Calculated properties

With HISS, we obtain for DyNi₂Si₂ (dysprosium nickel silicide) (No. 139) a net magnetization of 1.0 μ_B/atom.
Calculations on neutral antisite hafnium on the scandium sublattice in Sc-Hf-Mo compound ScHfMo₄ (No. 216) (simulation box of 24 atoms) with DFT (r2SCAN) yield a mean radial displacement of the defect's first coordination shell (positive outward) of -0.004 Å and a largest displacement magnitude among host-lattice atoms of 0.005 Å.
With BEEF-vdW, we obtain for a niobium dopant on a molybdenum site in Mo₂Si (molybdenum silicide) (No. 140) (on 1 of 16 sublattice sites) a ΔE_sub of -0.4 eV.
With DFT (r2SCAN), we obtain for Pd₃Se₄ (palladium selenide) (No. 12) a compression modulus of 80 GPa.
With AM05, we obtain for a ruthenium dopant on a cadmium site in CdAs₂ (cadmium arsenide) (No. 98) (on 1 of 8 sublattice sites) a net spin magnetisation per cell of 1.927 μB and a largest on-site spin moment of 1.177 μB.
With DFT (r2SCAN), we obtain for a neutral Sb-on-In antisite (site 2 of 3) in In3GaAl4Sb8 (Pm) (32-atom cell, from the pure elements) (remark: doubtful) a ΔEf of 1.8 eV.
With hybrid DFT (HSE06), we obtain for the (100) surface of Hf4Rh3Zn (I4/mmm) (6.9 Å film) (remark: doubtful: it includes the strain energy of another functional's geometry) a γ_surf of 1.6 J/m2.
With DFT (r2SCAN), we obtain for Sn substituting for Ti in Ti2In5 (P4/mbm) (1 in 8) a unit-cell parameter a of 10.15 Å, a unit cell dimension c of 2.993 Å, an average distance from the dopant site to its 12 nearest neighbors of 3.128 Å and a relative variation of the volume per atom of 2.463 %.
Calculations on the (100) surface of Ga3NAsSb (Imm2) (11.2 Å film) with hybrid DFT (HSE06) (remark: doubtful: it includes the strain energy of another functional's geometry) yield a γ_surf of 0.2 J/m2.
With DFT (PBEsol), we obtain for a neutral V vacancy in V2MoGe6 (C222) (36-atom cell) a mean density of states in a window of roughly ±0.4 eV centred on EF of 0.465 states/eV per atom.
With DD-r2SCANH, we obtain for In₃Ga₂AlN₆ (indium gallium aluminum nitride) (No. 146) a computed largest eigenvalue gap in the neighborhood of the Fermi level of 2.026 eV and a computed energy separation between the highest filled and lowest empty states of 2.026 eV.
Calculations on a silicon dopant on a bismuth site (site 2 of 2) in LaScBi₂O₆ (lanthanum scandium bismuth oxide) (No. 146) (on 1 of 6 sublattice sites) with N12-SX (remark: doubtful: the cells may differ in a second way, such as a distortion that only some of them made, so their differences needn't come from the stated change) yield a computed largest eigenvalue gap in the neighborhood of the Fermi level of 1.698 eV and a computed energy separation between the highest filled and lowest empty states of 0.000 eV.
With DFT (r2SCAN), we obtain for LiLuTe2 (P-3m1) an electron effective mass m* of 0.48 mₑ.
Calculations on the neutral hafnium vacancy (next to 6 S) in Hf₂NbS₃Te₃ (No. 156) (simulation box of 36 atoms) with HSE06+D3(BJ) yield a mean density of states in a window of roughly ±0.4 eV centred on EF of 0.484 states/eV per atom.
With DFT (r2SCAN), we obtain for the neutral antimony vacancy (site 1 of 3) in Cu₁₁Sb₃ (copper antimonide) (No. 6) (simulation box of 28 atoms) a mean radial displacement of the defect's first coordination shell (positive outward) of -0.058 Å and a largest displacement magnitude among host-lattice atoms of 0.264 Å.
Calculations on ordered As₂Te₁.₅S₁.₅ (No. 8) with MGGAC (remark: doubtful) yield an electron effective mass m* of 0.32 mₑ.
With r2SCAN+D3(BJ)-ATM, we obtain for Ba4PdAg3 (Pmm2) a mean density of states in a window of roughly ±0.4 eV centred on EF of 0.671 states/eV per atom.
With DFT (r2SCAN), we obtain for the (101) surface of CoNi4 (I4/m) (8.8 Å film) a γ_surf of 2.7 J/m2.
Calculations on the (111) surface of La2NiGa6 (Fm-3m) (20.4 Å film) with r2SCAN+rVV10 yield a γ_surf of 1.4 J/m2.
Calculations on the Mn-Fe-Co compound Mn₂FeCo (No. 160) with MACE-MPA-0 (machine-learned potential) yield a wavenumber of the lowest-lying optical phonon at the Brillouin zone centre (negative if imaginary) of 63.98 cm-1.
Calculations on the (0001) surface plane of Cu-Sn compound Cu₂Sn₃ (No. 194) (12.6 Å thick) with r2SCAN+rVV10 yield a computed VBM–CBM gap of 0.0 eV.
With hybrid DFT (HSE06), we obtain for LiNbO3-type MgO₃Ti a computed largest eigenvalue gap in the neighborhood of the Fermi level of 5.139 eV and a computed energy separation between the highest filled and lowest empty states of 5.139 eV. Measurements on MgO3Ti (geikielite, R-3) find a band gap of 3.7 eV.
With DFT (r2SCAN), we obtain for Mn substituting for Ni (5-fold site) in La2Ni3ZnSi4 (C222) (1 in 9) a unit-cell parameter a of 5.836 Å, a unit cell dimension b of 5.859 Å, a unit cell dimension c of 9.819 Å, an average distance from the dopant site to its 5 nearest neighbors of 2.511 Å and a relative variation of the volume per atom of 1.508 %.
Calculations on a magnesium dopant on a nickel site in NiRhF₆ (nickel rhodium fluoride) (No. 148) (on 1 of 4 sublattice sites) with hybrid DFT (HSE06) yield a computed energy separation between the highest filled and lowest empty states of 1.952 eV, a net spin magnetisation per cell of 10 μB and a largest on-site spin moment of 1.798 μB.
Calculations on the (110) surface plane of Ag-In-Sn compound Ag₂In₃Sn₂ (No. 12) (8.4 Å thick) with SG4 (remark: doubtful: it includes the strain energy of another functional's geometry) yield a γ_surf of 0.5 J/m2.
Calculations on TiIr8 (I4/mmm) with OFR2 yield a mean density of states in a window of roughly ±0.2 eV centred on EF of 1.043 states/eV per atom.
With DFT (PBEsol), we obtain for a neutral Cs interstitial in Cs2HgF6 (Fm-3m) (36-atom cell) a mean density of states in a window of roughly ±0.4 eV centred on EF of 0.552 states/eV per atom.
With DFT (PBEsol), we obtain for a hafnium dopant on a titanium site in tetragonal Be₁₂Ti (on 1 of 4 sublattice sites) a ΔE_sub of -0.1 eV.
Calculations on BeHg₄S₅ (beryllium mercury sulfide) (No. 82) with SevenNet-0 (machine-learned potential) yield a GH of 18.10 GPa, an E_Hill of 48.67 GPa, a C11 of 69.82 GPa, a C12 of 39.12 GPa, a C13 of 45.21 GPa and a C33 of 70.15 GPa.
Calculations on C₃NTi₂V₂ (No. 166) with DFT (PBEsol) yield a mean density of states in a window of roughly ±0.4 eV centred on EF of 0.432 states/eV per atom.
Calculations on the (110) surface plane of Rh-Co compound RhCo (No. 141) (5.1 Å thick) with DFT (r2SCAN) yield a net magnetization of 1.6 μ_B/atom.
With DFT (PBEsol), we obtain for a neutral lithium interstitial defect in Ge₄O₁₂TiZr (No. 5) (simulation box of 36 atoms) a net spin magnetisation per cell of 1 μB and a largest on-site spin moment of 0.400 μB.